Formula, Symmetry, Functional, Remark, net magnetic moment μ [μ_B/atom]
PbZrO₄, "Cmmm, #65", r²SCAN+rVV10, -, 0.00
VNi₄Zn₃, "I4/mmm, #139", DFT (r2SCAN), -, 0.36
IrO₂(OH), "C2/c, #15", DFT (r2SCAN), -, 0.00
La₂CrO₆, "C2/c, #15", DFT (r2SCAN), -, 0.00
PdIn₇As₈S₃₂, "C2, #5", r²SCAN+rVV10, the magnetic order is undecided, 0.02
AgCdAlTe₃, "Cc, #9", r²SCAN+rVV10, -, 0.00
TaCoB, Pmmn, r²SCAN+rVV10, -, 0.00
Ti4Rh4SnSb3, P-43m, DFT (r2SCAN), -, 0.00
InGe, F-43m, r²SCAN+rVV10, -, 0.00
WTc2Si, Fm-3m, DFT (r2SCAN), -, 0.00
Ba₈PbSn₇O₁₆, "P1, #1", r²SCANh, -, 0.00
CaVSiO5, P21/c, hybrid DFT (HSE06), -, 0.00
Mg₃₂Rh₃₁Si₃₂P, "Cm, #8", DFT (r2SCAN), -, 0.00
Mn₂V₃O₈, "Pca2₁, #29", r²SCAN+U, -, 1.00
Na₃MnO₄, "Pmn2₁, #31", r²SCAN+U, the magnetic order is undecided, 0.25
rhombohedral Al4C3, R-3m, revTPSS, -, 0.00
Ag₈Cu₈Zn₈Sn₇WSe₃₂, "I4̄, #82", r²SCAN+rVV10, the magnetic order is undecided, 0.03
Cu15Te8, P3m1, r²SCAN+rVV10, -, 0.00
CoPdP, P4/nmm, DFT (r2SCAN), -, 0.00
Y₃InO₆, "R3̄, #148", PBE0, -, 0.00
Ba₃AlP₃, "Cmce, #64", r²SCAN+rVV10, -, 0.00
BaSnP, "P4/nmm, #129", r²SCAN+rVV10, -, 0.00
α-Zn₃(PO₄)₂, "C2/c, #15", hybrid DFT (HSE06), -, 0.00
Zr₅Sb₃Se, "P6₃/mcm, #193", r²SCAN+rVV10, -, 0.00